Computed values

DFT (LDA) run on c-BN finished: hole mass (harmonic mean over directions) = 0.526 m_e
AM05 run on Na2Te (Fm-3m), at 2 GPa finished: calculated band gap = 2.38 eV